Calculated properties

At the HISS level, hexagonal Ni₂Ge (P6₃/mmc) (under biaxial strain of -0.5% in the (112̄0) plane) shows a density of states within about 0.2 eV of the Fermi level of 0.362 states/eV per atom, an energy relative to the unstrained cell of 0.473 meV/atom and a mean in-plane stress, positive in tension of -1.241 GPa.
According to DFT (PBEsol), tetragonal Sc₃VRu₄ (P4/mmm) has a lowest optical phonon at the zone centre (negative if imaginary) of 69.95 cm⁻¹, a resistivity from phonons at 300 K (in the basal plane) of 6.611 μΩ cm, a resistivity from phonons at 300 K (along c) of 12.55 μΩ cm, an electron-phonon coupling constant λ of 0.208 and an electrons' mean free path at 300 K of 16.16 nm.